CaVO3 in P-1 by HSE06, on the structure from r2SCAN+U, of the electrons alone, at long wavelengths → birefringence 0.280, refractive index 2.075
Hf2MgN3 in Immm by r²SCAN → least plasma energy over polarisations 4.58 eV, ratio of the second-greatest to the greatest of the three principal plasma energies 0.88, share of sunlight that a flat surface absorbs 44 %, transmittance of daylight through a film 10 nm thick 76 %, plasmonic quality −ε1/ε2 at 633 nm 0.00, reflectance at 633 nm 39 %